| Compound | Symmetry | System | Theory | Remark | Result |
|---|---|---|---|---|---|
| monoclinic ordered Mg0.125Zn0.875O | Cm, no. 8 | (100) plane strained biaxially by +0.8% | DFT-PBEsol | - | directional harmonic mean hole mass ⟨1/mh*⟩⁻¹ 0.568 mₑ; E_strained − E_unstrained 0.736 meV atom⁻¹; direction-averaged in-plane stress σip (positive for tension) 1.359 GPa |
| monoclinic Mg2Ta3O8 | C2/m, no. 12 | - | DFT-HSE06 | doubtful: it includes the strain energy of another functional's geometry | formation enthalpy -2.7 eV atom⁻¹ |